Calculated properties

When a Ga atom (bonded to 4 O at 1.82 to 1.88 Å) in amorphous InGaZnO4 (defect-free, quenched sample 3) is calculated with HSE06 on r2SCAN geometries (remark: such values missed their lab check; a learned potential made the glass; the sign means little, as η is near 1), the quadrupole coupling C_Q of ⁷¹Ga is -10.5 MHz.